First-principles data

With DD-PBE0 on HSE06 geometries, we obtain for an In–Mn defect pair (In<sub>Ga</sub>–Mn<sub>Ga</sub>) in gallium(III) nitride (charge -1, spin 5/2, about Cs symmetry, nucleus: Ga with 4 N at 1.90 to 1.97 Å, 3.17 Å from the atom with the most spin) (remark: the isotropic part lacks core polarization) a ⁶⁹Ga isotropic hyperfine coupling of 8.11 MHz and a ⁶⁹Ga anisotropic hyperfine parameter b (A∥ = a + 2b) of 0.63 MHz.